First-principles data

ordered LiMg$_{0.5}$Cd$_{0.5}$ (Fm-3m, No. 225) by GGA-PBEsol => resistivity at 300 K of a square wire 8 nm wide 17.3 μΩ cm
WNi4 (I4/m) by GGA-PBEsol => resistivity at 300 K of a square wire 8 nm wide 29.5 μΩ cm
breithauptite (NiSb) by GGA-PBEsol => resistivity at 300 K of a square wire 8 nm wide 21.0 μΩ cm
CaScNb$_2$N$_4$ (P-3m1, No. 164) by GGA-PBEsol => resistivity at 300 K of a square wire 8 nm wide 56.7 μΩ cm
CuS (Amm2) by GGA-PBEsol => resistivity at 300 K of a square wire 8 nm wide 31.4 μΩ cm